* low-density a-InGaZnO4 (ρ = 5.24 g/cm³), O atom (bonded to 3 In and 1 Zn; 2.53 Å from the defect) at an O vacancy holding one H (charge +1; as H on metal; the missing O was bonded to 2 In and 2 Zn; nearest metals In at 2.0 Å, Zn at 2.2 Å, In at 2.2 Å, Zn at 2.3 Å and Ga at 3.4 Å): HSE06 on r2SCAN geometries (remark: such values missed their lab check; a learned potential made the glass) ¹⁷O QCC (C_Q) 2.33 MHz